monoclinic Cu2La2Ru in C2/m was studied in DFT-r2SCAN, where its width of the energy range where the principal components of Re ε differ in sign equals 0.00 eV and its absorptive part ε_2 of the interband dielectric function averaged from 800 to 2500 nm equals 35.